Within r2SCAN+rVV10, the etch step (*Si)2SiF2 + HF(g) + NH3(g) → (*Si)SiF3 + *SiH + NH3(g) (HF breaking the Si-Si back bond, with NH3 as the proton's relay; once the site has reacted with 1 HF) on mono-H-terminated Si(111), one H per top-layer Si (surface unit cell of 1.15 nm²) is found to have a zero-point correction to the activation barrier (from an intermediate) of -0.16 eV, a zero-point vibrational energy correction to the TS energy, with separated reactants as the zero of energy of 0.09 eV, a ΔZPE of co-adsorption of both reactants, pre-reaction of 0.16 eV and a zero-point energy correction to the reaction energy, from separated reactants to separated products of 0.04 eV.

Within r2SCAN+rVV10, the reaction O-InMe2* + NH2 → O-InMe(CH2)* + NH3 (hydrogen abstraction by a radical; following O-H* + InMe3 → O-InMe2* + CH4; the grafted In is bonded to one O and one OH of the surface) on α-cristobalite SiO₂(101) with a single-silanol surface concentration of 4.9 × 10¹⁴ cm⁻² (1.63 nm² surface cell) is found to have a zero-point energy correction to the activation barrier from the adsorbed state of -0.08 eV, a ZPE(TS) − ZPE(separated reactants) of -0.02 eV and a zero-point energy correction to the reaction energy (separated reactants to separated products) of 0.04 eV.

Within r2SCAN+rVV10, the etch step (*Ge)2SiCl2 + HCl(g) → (*Ge)SiCl3 + *GeH (HCl breaking the Si-Ge back bond; once the site has reacted with 1 Cl2) on Cl-terminated Si₀.₅Ge₀.₅(100)-(2×1) with one Cl per dimer atom (site: Si, initial bonds: Cl 2.03 Å, Cl 2.09 Å, Ge 2.37 Å, Ge 2.43 Å, bond broken: 2.37 Å, cell area: 1.22 nm²) (remark: includes the strain of a crowded layer; one random arrangement of the alloy; other bonds change too) is found to have a ZPE correction to the activation energy from the adsorbed state of -0.07 eV, a change in zero-point energy from the separated reactants to the transition state of -0.05 eV and a ZPE correction to the reaction energy (separated reactants → product) of 0.03 eV.